| Crystal | Space group | Functional | Shear modulus [GPa] | Young's modulus [GPa] |
|---|---|---|---|---|
| ErO₄N | Aem2, orthorhombic | r2SCAN+rVV10 | 34 | 83 |
| RuSe2 | Pa-3 | r2SCAN+rVV10 | 106 | 259 |
| Co2PtNb4Se12 | C2/m | r2SCAN+rVV10 | 19 | 49 |
| LaIn2Bi | P4/mmm | DFT-PBEsol | 25 | 66 |
| La₂O₂Se | P3̄m1, trigonal | r2SCAN+rVV10 | 52 | 133 |
| Y₂Ge₂O₇ | C2/m, monoclinic | DFT-r2SCAN | 50 | 133 |
| Li2FeSiO4 | Pmn21 | r2SCAN+U | 48 | 124 |
| MgY₃O | Pm3̄m, cubic | DFT-r2SCAN | 53 | 127 |
| Sc4CS2 | R-3m | r2SCAN+rVV10 | 58 | 147 |
| RbC3O3 | C2/m | DFT-r2SCAN | 9 | 25 |
| AlAc₃S₆ | Cmc2₁, orthorhombic | r2SCAN+rVV10 | 22 | 59 |
| CsPrC₂O₆ | P1̄, triclinic | r2SCAN+rVV10 | 21 | 56 |